DFT results

With DFT-r2SCAN, we obtain for a neutral Ti vacancy in HfWTi2O8 in Cmmm (24-atom cell, from the pure elements) a formation energy of 4.53 eV.
Calculations on a neutral La interstitial in monoclinic Al9LaCa2 in C2/m (36-atom host supercell, chemical potentials taken from the elemental phases) with DFT-PBEsol yield a formation energy of 2.31 eV.